* COOH* dissociation into CO* and OH* on the N/Ti-terminated TiN(100) surface: rev-vdW-DF2 (remark: not checked against measurements) reaction energy for separately adsorbed reactants and products -0.38 eV
* Ta((CH3)3CNH)(NH)* → Ta(NH)* + (CH3)3CNH* on the N-terminated ε-TaN(10-11) surface: rev-vdW-DF2 (remark: this method puts whole depositions too far uphill) reaction energy for separately adsorbed reactants and products -0.01 eV
* W (110), bare, reaction BuPO3H2 → C4H10O3P* + H* (by C-H scission; BuPO3H2 = butylphosphonic acid), 1.13 nm² surface unit cell: RPBE//r²SCAN+rVV10 (remark: not checked against measurements) adsorbed-product state energy with respect to the isolated reactants (with annealing of the surface) -0.47 eV
* reaction Mo(CH2CHCH2)Cp(CO)* → MoCp(CO)* + CH2CHCH2* on Mo(111): r²SCAN+rVV10//rev-vdW-DF2 (remark: this method puts whole depositions too far uphill) reaction energy for separately adsorbed reactants and products -0.23 eV
* dissociation of adsorbed WO2F into WOF* and O* on Si-terminated t-WSi2(112) (tetragonal): rev-vdW-DF2 (remark: this method puts whole depositions too far uphill; the surface itself rearranges) reaction energy for separately adsorbed reactants and products 0.07 eV
* Cu (111), bare, reaction C5H9O2* + H2O → tBuCOOH + OH* at a full inhibitor layer of pivalic acid (bound by tBuCOOH → C5H9O2* + ½ H2; 3.4 per nm²), 1.48 nm² surface unit cell: RPBE//r²SCAN+rVV10 (remark: r2SCAN+rVV10 missed its lab check on layers' densities and losses) energy of the adsorbed products relative to the separated reactants 0.48 eV, overall reaction energy, separated reactants to separated products -1.01 eV, energy required to desorb the gaseous product -1.49 eV
* *Al(C2H5)2 + *TaBr5 → *Al(C2H5)2Br + *TaBr4 on Al-terminated Al3Ta(110): RPBE//rev-vdW-DF2 (remark: this method puts whole depositions too far uphill) reaction energy for separately adsorbed reactants and products -1.35 eV
* H-covered GaN(0001), reaction H* + H* → H2(g) (recombinative desorption) at two neighbouring top atoms (B-H and Ga-H), H on three top atoms in four, 1.05 nm² cell: rev-vdW-DF2//r²SCAN+rVV10 (remark: not checked against measurements) ΔE_rxn (separated products) 1.46 eV, pre-desorption reaction energy (to adsorbed products) 1.36 eV, energy of desorption of the gaseous product 0.09 eV
* β-Si3N4(0001) surface terminated with 6.0 OH nm⁻² and 6.0 NH nm⁻², reaction N-H* + Ru(dmpd)2 → N-Ru(dmpd)* + Hdmpd (Ru(dmpd)2 = bis(2,4-dimethylpentadienyl)ruthenium), 1.50 nm² surface unit cell: ωB97M-V//r²SCAN+rVV10 (remark: not checked against measurements; the slab has a lower form) energy of the adsorbed products relative to the separated reactants 0.11 eV, overall reaction energy, separated reactants to separated products 0.77 eV, energy required to desorb the gaseous product 0.66 eV
* amorphous HfO2 with 6.7 OH per 100 Å² of surface, reaction O-H* + MoCl5 → O-MoCl4* + HCl at a full inhibitor layer of (dimethylamino)trimethylsilane (bound by SiMe3(NMe2) + H* → SiC3H9* + C2H7N; 2.5 per nm²), 1.19 nm² surface unit cell: optB88-vdW//r²SCAN+rVV10 (remark: not checked against measurements; a product has no bond to the surface, and might desorb; a surface atom is drawn up, over an unknown barrier; one patch of a glass that a learned potential made; the separated products may be too high) overall reaction energy, separated reactants to separated products -1.13 eV
* H transfer to the surface, BH2OC(CH3)(CHC(CH3)(O))* → BHOC(CH3)(CHC(CH3)(O))* + H*, on Ru(0001): optB88-vdW//rev-vdW-DF2 (remark: not checked against measurements) reaction energy for separately adsorbed reactants and products -0.11 eV
* a-InGaZnO4, reaction Ga-O + HF → Ga-F + H-O of one molecule with one Ga-O bond, for cleavage of an individual 2 Å Ga–O bond chosen for a low-lying transition state, target Ga bearing 5 O, departing O shared by 2 Ga and 2 In at 93°, 100° and 121° to that bond: rev-vdW-DF2 on r²SCAN+rVV10 geometries (remark: the same calculation in r2SCAN+rVV10 missed its lab check on reaction energies; a learned potential made the glass; other bonds change too; the search is unsure in glasses with a metal; the molecule splits at another bond first; the attacked bond doesn't fully break) reaction energy relative to the gas-phase molecule and the pristine glass (negative = exothermic) -0.80 eV
* *MoF5 + *SiCl3 → *MoF4 + *SiCl3F on Si-terminated Mo3Si(110): RPBE//rev-vdW-DF2 (remark: this method puts whole depositions too far uphill; a bond is so stretched that an adsorbate may be little more than its pieces) reaction energy for separately adsorbed reactants and products -0.34 eV
* reaction MoH(Cp)* → MoH* + (Cp)* on Mo/N-terminated β-Mo2N(001): rev-vdW-DF2 (remark: this method puts whole depositions too far uphill) reaction energy for separately adsorbed reactants and products 0.95 eV
* splitting of adsorbed Al(CH3CH(CH2)CH3)Cl2 into surface-bound Al(CH3CH(CH2)CH3)Cl and one chlorine adatom on the Al/Sc-terminated (111) face of Al3Sc: r²SCAN+rVV10//rev-vdW-DF2 (remark: this method puts whole depositions too far uphill) reaction energy for separately adsorbed reactants and products -0.22 eV
* amorphous Si44O66 (SiOₓ, x = 1.5), reaction Si-O + H2O → Si-OH + H-O of one molecule with one Si-O bond, site selected as typical, Si–O distance 1.64 Å, first shell of 4 O for the attacked Si and 2 Si for the leaving O, Si–O–Si = 124°: PBE0-D3(BJ) on r²SCAN+rVV10 geometries (remark: the same calculation in r2SCAN+rVV10 missed its lab check on reaction energies; the glass is a bond-switching model) reaction energy relative to the gas-phase molecule and the pristine glass (negative = exothermic) 0.75 eV
* *CH4 → *CH3 + *H on the Al/Ni-terminated NiAl(110) facet: optB88-vdW//rev-vdW-DF2 (remark: not checked against measurements) reaction energy for separately adsorbed reactants and products 0.72 eV
* α-cristobalite SiO2(101) with 4.9 Q3 silanols (single Si-OH) per nm², reaction O-H* + O-HfCl3* → (O)2HfCl2* + HCl (later ligand exchange; following O-H* + HfCl4 → O-HfCl3* + HCl; the grafted Hf is bonded to one O and one OH of the surface), surface cell area 1.63 nm²: RPBE//r²SCAN+rVV10 (remark: not checked against measurements) ΔE_rxn (separated products) 0.22 eV, pre-desorption reaction energy (to adsorbed products) 0.36 eV, energy of desorption of the gaseous product -0.13 eV
* Si(100)-(2×1), with one Cl on each dimer atom, etch step (*Si)SiCl3 + HCl(g) → *SiH + SiCl4(g) (HCl breaking the last Si-Si back bond; once the site has reacted with 2 HCl), 1.18 nm² cell: ωB97M-V//r²SCAN+rVV10 (remark: not checked against measurements; includes the strain of a crowded layer; other bonds change too) overall reaction energy, separated reactants to separated products -1.40 eV, reaction energy to the adsorbed products, referenced to the separated reactants, excluding desorption -1.86 eV, ΔE_des of the gaseous product 0.46 eV
* amorphous SiBCN (hydrogen content 8 at.%, cell composition Si28B24N54C8H10), reaction Si-C + H2 → Si-H + H-C of one molecule with one Si-C bond, scission of a representative 1.9 Å bond, with 2 N and 2 C around the attacked silicon and 2 B and 2 Si around the leaving carbon, whose other bonds lie 95°, 115° and 130° from it: r²SCAN+rVV10 (remark: this method missed its lab check on reaction energies; the glass is a bond-switching model; this glass's gap and easiest reactions may be those of defects) reaction energy relative to the gas-phase molecule and the pristine glass (negative = exothermic) 1.41 eV
* the reaction SiF4* → SiF3* + F* on Si-terminated C54-TiSi2(111): optB88-vdW//rev-vdW-DF2 (remark: not checked against measurements) reaction energy for separately adsorbed reactants and products -0.12 eV
* amorphous Ta2O5 with 4.7 OH per 100 Å² of surface, reaction Si(nPr)(OMe)3 → Si(nPr)(OMe)2* + OMe* (Si(nPr)(OMe)3 = trimethoxy(propyl)silane), 1.27 nm² surface unit cell: rev-vdW-DF2//r²SCAN+rVV10 (remark: not checked against measurements; one patch of a glass that a learned potential made; the slab has a lower form) adsorbed-product state energy with respect to the isolated reactants (with annealing of the surface) -1.33 eV
* hydrogen-covered GaN(0001), reaction GaCH3(g) + H* → GaH(CH3)* (insertion in a surface bond) at a surface Ga atom, H on 3 of every 4 surface atoms, 1.05 nm² slab cell: rev-vdW-DF2//r²SCAN+rVV10 (remark: not checked against measurements; other bonds change too) E_rxn (product vs. separated reactants) -1.89 eV
* the reaction TiCpCl3* → TiCpCl2* + Cl* on Al-terminated Al3Ti(110): rev-vdW-DF2 (remark: this method puts whole depositions too far uphill) reaction energy for separately adsorbed reactants and products -0.87 eV